[MACE-MPA-0 (machine-learned potential)] Cs5RbCl6 (P-3m1), neutral H interstitial, 36-atom cell, from the pure elements: formation energy = 1.68 eV
[DFT-PBEsol] Al2NP (R-3m): lattice constant a = 3.142 Å, lattice constant c = 16.58 Å
[DFT-r2SCAN] WMoO6 (P4mm), neutral Mo vacancy, 32-atom cell (remark: doubtful: the moment doesn't fit the electron count, so bands are partly filled on this k-mesh): net spin moment of the cell = 0.814 μB, largest spin moment on one atom = 0.111 μB
[WC] Ag, thin (0001)-oriented layer, about 7 Å thick, with Au for the outermost Ag: density of states within about 0.2 eV of the Fermi level = 0.302 states/eV per atom
[DFT-r2SCAN] HfTi3O8 (C222), neutral native Ti interstitial (Ti_i), 36-atom cell, from the pure elements (remark: doubtful: it includes the strain energy of another functional's geometry): formation energy = -0.33 eV
[PBE0@PBE] Na2CdSnSe4 (C2/m): theoretical smallest direct gap = 1.673 eV
[vdW-DF-C09] Hf4TiC5 (R-3m): density of states within about 0.4 eV of the Fermi level = 0.157 states/eV per atom
[PBE+D3] Pb6SnGeI16, two-dimensional (2D) nanosheet (remark: doubtful: it includes the strain energy of another functional's geometry): formation energy = -0.80 eV per atom
[DFT-r2SCAN] La4Pt4Bi3Sb (P-43m): theoretical band gap = 0.00 eV
[DFT-PBE] TaMo, thin (100)-oriented layer, about 10 Å thick, with W for the outermost Ta (remark: doubtful): net magnetic moment = 0.22 μB per atom
[optB88-vdW] RuCoSi2(110) surface (P4/mmm), 6.1 Å film: work function = 5.07 eV
[PET-OMat-S (machine-learned potential)] Be2Zn4Te2SSe3 (Cm): transverse speed of sound in a polycrystal = 2.425 km/s, elastic Debye temperature = 283.6 K
[DFT-PBE] Ge3N4 (I-43d), C substituting for N, 1 in 16: substitution energy = 2.09 eV
[SevenNet-0 (machine-learned potential)] SrLa (P-6m2): lowest optical phonon at the zone centre (negative if imaginary) = 30.66 cm⁻¹
[DFT-PBE] baddeleyite-type TiO2(001) surface (P2_1/c), 10.0 Å film: surface energy = 0.51 J/m² [measured: TiO2 (rutile, P42/mnm): mean surface energy 2.2 J/m² (surface enthalpy)]
[revPBE] Li2Sc2TeSe3 (R3m): mean electron effective mass = 1.78 electron masses